Calculated properties

tetragonal BeAgAuGeO4 [I-4] / LDA / density of states within about 0.4 eV of the Fermi energy 0.350 states/eV per atom
LuAuSi [P63mc] / PBEsol / ρ 11.86 g/cm^3 / mean nearest-neighbour (NN) spacing 2.655 Å / a 4.296 Å / unit cell dimension c 7.005 Å / average distance from the Lu site to its 12 nearest neighbors 3.045 Å
RhPdO2 [R-3m], -1% uniaxial strain along [11-20] / HSE06 / density of states within about 0.2 eV of the Fermi energy 0.089 states/eV per atom / energy relative to the unstrained structure 0.766 meV atom⁻¹ / uniaxial stress (+ tensile, − compressive) -2.068 GPa
Au2Al2SeTe3 [P3m1] / r2SCAN+rVV10 (remark: doubtful: it relaxed to a cell whose proportions differ from the given one's by over 8%) / density of states within about 0.2 eV of the Fermi energy 0.348 states/eV per atom
tetragonal ordered Sn0.375Ge0.625 [P-4m2], (110) in-plane biaxial strain of +0.75% / HISS / mean atomic volume 26.9 Å³ per atom
trigonal Hg3Zn3S5Se [P3m1], fixed Cd3Zn3S5Se cell / HSE06 / theoretical smallest direct gap 1.370 eV
Sr2LuSbO6 [C2/m], on the lattice of Sr2LuBiO6 / r2SCAN0 / theoretical energy gap 6.10 eV
trigonal NiCuSb2 [P-3m1], (11-20) in-plane biaxial strain of -1% / rev-vdW-DF2 / theoretical energy gap 0.00 eV
wurtzite MgTe, external pressure of 4 GPa / PBEsol (remark: without LO-TO splitting) / highest-frequency Γ mode without LO–TO splitting 292 cm-1
tetragonal MnCoAl [P4/nmm] / rMS-RPBEl / E_form -0.23 eV/atom
half-Heusler VCoGe / PBEsol / electron band mass 0.38 m_e
rock-salt CaO [Fm-3m], +3% shear deformation between [110] and [001] / MS2 / energy relative to the unstrained structure 3.159 meV atom⁻¹ / stress in shear 2.394 GPa
rhombohedral Mg2InGa3O8 [R-3m] / r2SCAN / electron band mass 0.29 m_e
orthorhombic Fe3RuAl8 [Immm] / r2SCAN (remark: doubtful: the gap is so narrow that the bands may be crossed or inverted) / theoretical energy gap 0.10 eV
orthorhombic Hf3NbPd8 [Immm] / r2SCAN / mean atomic volume 16.6 Å³ per atom
monoclinic Ba2CdC3N6 [C2/m] / PBEsol / ρ 4.090 g/cm^3 / mean nearest-neighbour (NN) spacing 1.585 Å / a 6.919 Å / b-axis length 11.96 Å / unit cell dimension c 5.555 Å / angle between the a and c axes of the conventional cell 116.4 °
rhombohedral TlCu2InCl6 [R-3] / PBEsol / mean atomic volume 27.0 Å³ per atom
trigonal LiHgBiF6 [P3], uniaxial strain ∥ [0001]: +0.5% / LDA / theoretical energy gap 3.03 eV
tetragonal Ni4Ag4Ge [I4/mmm] / r2SCAN / density of states within about 0.2 eV of the Fermi energy 0.715 states/eV per atom / spin polarization around the Fermi energy -42.74 % / largest local magnetic moment (spin contribution) 0.601 Bohr magnetons
trigonal KNaSnF6 [P312], fixed KNaTiF6 cell / r2SCAN / lowest optical-branch frequency at the BZ center (negative for an imaginary mode) 46.09 cm-1 / mean electronic dielectric constant ε_∞ 1.856 / directionally averaged long-wavelength refractive index 1.362 / optical birefringence (extraordinary minus ordinary) -0.013
rhombohedral RbNa2LaI6 [R3] / PBEsol / theoretical smallest direct gap 3.206 eV
cubic HfAg2Zn [Fm-3m] / LDA / mean atomic volume 16.2 Å³ per atom
orthorhombic TaMo4N5 [Amm2] / r2SCAN / ρ 10.31 g/cm^3 / mean nearest-neighbour (NN) spacing 2.177 Å / a 2.852 Å / b-axis length 14.38 Å / unit cell dimension c 4.982 Å / average distance from the Mo site to its 6 nearest neighbors 2.191 Å
orthorhombic ordered In0.75Al0.25 [Cmmm] / r2SCAN (remark: without LO-TO splitting) / highest-frequency Γ mode without LO–TO splitting 155 cm-1
monoclinic Sc2GaCu3O6 [C2/m] / r2SCAN (remark: doubtful: two programs disagree under PBEsol) / electron band mass 0.69 m_e
TaRh2Ga [P4/mmm] / PBEsol / mean atomic volume 14.4 Å³ per atom
rhombohedral SrCaTi2O6 [R3] / r2SCAN+D3(BJ)-ATM / theoretical energy gap 4.08 eV
trigonal GaAl2PAs2 [P3m1], external pressure of 2 GPa / PET-OMAD-S (machine-learned potential) / average lattice thermal conductivity at 300 K 28.21 W m⁻¹ K⁻¹ / κ_ph(300 K) perpendicular to the c axis 31.84 W m⁻¹ K⁻¹ / lattice thermal conductivity in the c direction at 300 K 20.93 W m⁻¹ K⁻¹ / directionally averaged lattice thermal conductivity at 300 K without isotope scattering 28.45 W m⁻¹ K⁻¹
monoclinic Zr2TaNbO8F2 [P2], (001) in-plane biaxial strain of +2.25% / HSE06 / theoretical smallest direct gap 4.892 eV / energy relative to the unstrained structure 12.56 meV atom⁻¹ / average in-plane normal stress (+ tensile, − compressive) 6.497 GPa
orthorhombic AlBNP [Pmm2], uniaxial strain ∥ [001]: -1.2% / r2SCAN / density of states within about 0.2 eV of the Fermi energy 0.148 states/eV per atom / direction-averaged Drude plasma frequency 5.679 eV / orientationally averaged ρλ figure of merit 15.31 10⁻¹⁶ Ω m² / energy relative to the unstrained structure 1.096 meV atom⁻¹ / uniaxial stress (+ tensile, − compressive) -2.513 GPa / mean Fermi velocity ⟨v_F⟩ 8.943 10⁵ m/s
trigonal Ge2SiC [P3m1] / optPBE-vdW / E_form 0.45 eV/atom
SnPbTi2O6 [P4mm] / PBEsol (remark: without LO-TO splitting) / highest-frequency Γ mode without LO–TO splitting 877 cm-1